DFT results

crystal; space group; method; remark; enthalpy of formation [eV atom⁻¹]
Co5 Fe2 Ni3; C2/m, #12; DFT-PBEsol; -; 0.00
K2 O6 Po1 Ti1; Fm-3m, #225; DFT-PBEsol; -; -1.81
TiCr2Pt9; P4/mmm; DFT (r2SCAN); -; -0.55
Br2 Cl4 Cs1 Ir1 Rb1; I-4m2, #119; DFT-PBEsol; -; -1.24
C7 Ge1 Si6; Imm2, #44; PET-OMat-S (machine-learned potential); -; -0.17
CS2 (carbon disulphide); Pnma, #62; DFT (LDA); doubtful: it includes the strain energy of another functional's geometry; 0.36
BaGe2 (barium digermanide); P-3m1, #164; DFT (r2SCAN); -; -0.61
cubic antiperovskite Ba3SnO; -; DFT-PBEsol; -; -1.51
Pb7 Se6 Te1; R3m, #160; DFT-PBEsol; -; -0.29
Hg3 S1 Se5 Zn3; P3m1, #156; GAM; -; -0.26
As1 Lu1 Sb1 Y1; R3m, #160; DFT-PBEsol; -; -1.30
Au2 Hf1 S1 Se2; C2/m, #12; OFR2; -; -0.65
Mg4Sn3S7; Imm2; hybrid DFT (HSE06); doubtful: it includes the strain energy of another functional's geometry; -0.99
Ba2 O3 Zn1; P-3m1, #164; DFT (LDA); -; -2.36
Ba2 F2 Ir1 Nb2 Rh1; P-4m2, #115; PET-MAD-S 1.6 (machine-learned potential); -; -1.38
SrFe2Se6; P-31m; DFT-PBEsol; -; -0.48
Ag1 Au4 In6 La2 Y4 Zn1; Imm2, #44; r2SCAN+rVV10; doubtful: it includes the strain energy of another functional's geometry; -0.76
Mg1 Pb1 S4 Sn2; P2/m, #10; DFT (LDA); -; -0.89
Ge2 N1 Zr6; P-31m, #162; DFT-PBEsol; -; -0.57
Cu1 Lu1 O2; R-3m, #166; MACE-MPA-0 (machine-learned potential); -; -2.60
C2N2O6Se2; C2/c; r2SCAN+D3(BJ); -; -0.18
ZrRu2N; P4/nmm; DFT (LDA); doubtful: it includes the strain energy of another functional's geometry; -0.81
C5 Ge7 Pb4; Pm, #6; DFT-PBEsol; -; 0.61
Hf4 Mo1 N4 V1; Cm, #8; MACE-MPA-0 (machine-learned potential); -; -1.32